At the r2SCAN meta-GGA level, Au9CuAg2 (space group Cmmm) (at 4 GPa) shows a volume of 17 Å³ per atom.
At the SG4 level, Re2TaWTe8 (space group Imm2) (remark: doubtful: the average over energy may be far from the value at the Fermi level itself, and can even change the other way) shows a density of states within about 0.4 eV of the Fermi level of 0.578 states/eV per atom.
According to DFT (PBEsol), ordered NiGe0.4Si0.6 (space group P2/m) has a density of 7.234 g/cm³, a mean distance to the nearest neighbour of 2.397 Å, a lattice constant a of 6.166 Å, a lattice constant b of 2.643 Å, a lattice constant c of 7.370 Å and a β of the conventional cell of 91.57 °.
According to DFT (PBEsol), In3Na (space group Pm-3m) has a volume of 25 Å³ per atom.
According to r2SCAN meta-GGA, GaCoNiRu (space group F-43m) has an energy of formation of -0.1 eV per atom.
At the PET-MAD-S 1.6 (machine-learned potential) level, ZnHg5Se3Te3 (space group P3m1) shows an elastic constant C44 of 11.01 GPa, a Poisson's ratio (Hill average) of 0.358, a longitudinal speed of sound in a polycrystal of 2.870 km/s, a transverse speed of sound in a polycrystal of 1.351 km/s and an elastic Debye temperature of 143.5 K.
At the PET-OMAD-S (machine-learned potential) level, ordered Na0.5Li0.5VS2 (space group P-3m1) (using the NaLiTa2S4 cell parameters) shows a shear modulus (Hill average) of 42.65 GPa, a Young's modulus (Hill average) of 102.0 GPa, an elastic constant C11 of 140.7 GPa, an elastic constant C12 of 29.61 GPa, an elastic constant C13 of 17.06 GPa and an elastic constant C33 of 103.3 GPa.
At the r2SCAN+rVV10 level, MgPbSe2 (space group Amm2) (remark: doubtful) shows a mean electron mass of 0.16 electron masses.
According to DFT (PBEsol), SrRuFeO6 (space group P-31c) (remark: doubtful: a reported test of magnetic order or of stability may not show what is said of it) has an energy relative to the P312 order of -0.452 meV/atom.
At the DFT (PBEsol) level, SnNiY2O6 (space group P4/mmm) shows an energy of formation of -2.1 eV per atom.
According to DFT (PBEsol), Hf2OCl5 (space group I4/mmm) ((001) in-plane biaxial strain of +1%) has a density of states within about 0.2 eV of the Fermi level of 0.321 states/eV per atom, an energy relative to the unstrained cell of 2.435 meV/atom and a mean in-plane stress, positive in tension of 1.517 GPa.
According to HSE06 hybrid DFT, TiSnO3 (space group R-3c) has an energy of formation of -2.3 eV per atom.
According to DFT (PBEsol), Ru3MoNbV (space group P4mm) has a density of states within about 0.2 eV of the Fermi level of 0.999 states/eV per atom.
At the BLYP level, AgCa2 (space group Pnma) (remark: doubtful: it includes the strain energy of another functional's geometry) shows an energy of formation of -0.3 eV per atom.
According to HSE06+D3, Bi2Te3 (space group C2) has a lattice constant a of 4.377 Å, a lattice constant b of 21.67 Å, a lattice constant c of 7.517 Å, a density of 7.459 g/cm³, a mean distance to the nearest neighbour of 3.081 Å and a shortest distance from Te to its first shell of neighbours of 3.038 Å. Experimentally, Bi2Te3 (tetradymite structure, R-3m) has a density of 7.86 g/cm³ (from X-ray cell).
At the DFT (PBEsol) level, NaMnSb2 (space group P4/nmm) shows a volume of 25 Å³ per atom.
At the r2SCAN meta-GGA level, Ga2CoIr2FeMn2 (space group P-4m2) (remark: doubtful) shows a lowest optical phonon at the zone centre (negative if imaginary) of -336.3 cm⁻¹.
At the MACE-MPA-0 (machine-learned potential) level, ordered Hf0.25Zr0.75O2 (space group P-4m2) shows a volume of 12 Å³ per atom.
At the revPBE0 level, Ca2GeS4 (space group P21/m) (uniaxial [001] strain of +1.2%) shows a computed band gap of 4.1 eV.
According to DFT-LDA, VTi2Si2 (space group P4/mbm) (remark: doubtful: it includes the strain energy of another functional's geometry) has an energy of formation of -0.8 eV per atom.
According to CAM-B3LYP, Mg3Cd3S2Se4 (space group P3m1) has a computed smallest direct gap of 4.880 eV.
At the MACE-MPA-0 (machine-learned potential) level, ordered MgSnTe0.25S0.25Se1.5 (space group Cm) shows an energy of formation of -0.8 eV per atom.
At the DFT (PBEsol) level, BiLaZn2O6 (space group R-3) shows a mean electron mass of 0.46 electron masses.
According to rev-vdW-DF2, CdSnSeTe (space group P21/m) (using the SnGeSeTe cell parameters) has a mean distance to the nearest neighbour of 2.805 Å and a mean distance from the Cd site to its 3 nearest neighbours of 2.732 Å.